DFT results

AlGaNAs (Pmm2), Pmm2 order with 67% unlike pairs / HSEsol (remark: doubtful: it includes the strain energy of another functional's geometry) / energy per atom referenced to the Pmm2-ordered phase with 44% unlike pairs -4.233 meV/atom